When Zr2Pt2GaSb in I-42d, #122 is calculated with GGA-PBEsol, the cell volume per atom is 20 Å3/atom.

We ran r²SCAN on Cd4Te3O in P-43m, #215 and found that its cell volume per atom is 29 Å3/atom.